DFT results

DFT (PBEsol) run on MoSSe, freestanding sheet (remark: doubtful) finished: conduction band minimum below the vacuum level = 3.64 eV
PET-OMat-S+D3(BJ) (machine-learned potential) run on ScInAlN3 (space group Imm2, no. 44), -1.5% uniaxial strain along [100] finished: strain energy = 3.216 meV atom⁻¹, axial stress under uniaxial loading (tensile positive) = -6.378 GPa
optB86b-vdW run on Al3N2P (space group P3m1, no. 156) (remark: doubtful: it includes the strain energy of another functional's geometry) finished: E_f = -1.00 eV atom⁻¹
rev-vdW-DF2 run on NbTiSe3Te (space group P3m1, no. 156) finished: DOS within ~0.2 eV of EF = 0.873 states/eV per atom
DFT (r2SCAN) run on HfSi4CGe4 (space group R3m, no. 160), at 5 GPa finished: ΔV/V = -5.329 %
DFT (PBEsol) run on YPt2Si2 (space group P4/nmm) finished: density ρ = 10.53 g/cm3, average distance from each atom to its closest neighbor = 2.552 Å, cell parameter a = 4.146 Å, unit-cell parameter c = 9.824 Å, average distance from the Y site to its 18 nearest neighbors = 3.248 Å
DFT (PBE) run on BaPd2PAs (space group P4/mmm, no. 123), +2% biaxial strain in the (001) plane finished: cell volume per atom = 22.6 Å³ per atom
HSE06@PBE run on 10H-ZnS (space group P63mc), -1.6% biaxial strain in the (0001) plane finished: computed Eg^dir = 3.375 eV; vs experimental value: unstrained ZnS (β, F-43m): band gap = 3.6 eV (0 K)